VNiSi in Pnma | DFT-r2SCAN | mass density 6.25 g/cc | energy relative to the most stable decomposition products -51 meV atom⁻¹ | cohesive energy per atom 5.28 eV per atom | DOS at the Fermi level 0.24 per eV per atom
La$_2$InTe in Cmcm | DFT-r2SCAN | K$_0$ 53 GPa
HfMoTc2 in Fm-3m | DFT-r2SCAN | second-largest principal plasma energy ħω_p as a fraction of the largest 1 | planar-surface α$_s$ 36 % | daylight transmittance at a film thickness of 200 nm 0.00 % | negative of the ratio of the real to the imaginary part of the permittivity at 555 nm 0.05 | power reflection coefficient at 555 nm 67 % | 555 nm reflectivity contrast between light polarizations 0 points
Be$_4$WO$_7$ in F$\bar{4}$3m, temperature: 300 | Boltzmann equation in the hybrid HSE06 | average lattice thermal conductivity at 300 K from the Boltzmann transport equation (HSE06) 39.95 W m⁻¹ K⁻¹ | lattice thermal conductivity along the least conductive direction at 300 K (BTE, HSE06) 39.95 W m⁻¹ K⁻¹ | ratio of κ$_L$ along the most conductive direction to that along the least conductive at 300 K (Boltzmann transport, HSE06) 1.00 | HSE06-BTE average phonon linewidth normalized by frequency at 300 K 0.61 % | fractional contribution of the wave-like channel to κ$_{ph}$ at T = 300 K (BTE, HSE06 force constants) 1.58 %
Mg3V4(PO4)6 in P-1 | r2SCAN+U with the gap of HSE06, with independent particles | 248 nm k value of the film 0.16 | refractive index n of the film at 248 nm 2.01
Zr$_3$GaN in Cmcm | DFT-r2SCAN | r2SCAN resistivity of a square wire of width 8 nm at 300 K, including any spin-orbit correction 23.7 uOhm cm | Drude relaxation time at 300 K (r2SCAN, with any spin-orbit correction) 9.9 fs | Ziman resistivity ρ$_e$-ph at T = 77 K (r²SCAN plus SOC correction, if any) 4.40 uOhm cm | plasma energy ħω_p calculated with r2SCAN, including any SOC shift 3.84 eV | temperature coefficient of the phonon-limited resistivity at 300 K 0.380 % per K | resistivity anisotropy ρ$_{max}$/ρ$_{min}$ (r2SCAN, with any spin-orbit correction) 5.23
CuMg2GaSe4 in I-4 | r2SCAN+rVV10 | volume per atom 23.7 Å3/atom
KMgSb in P4/nmm | DFT-HSE06 | calculated minimum direct energy gap 1.87 eV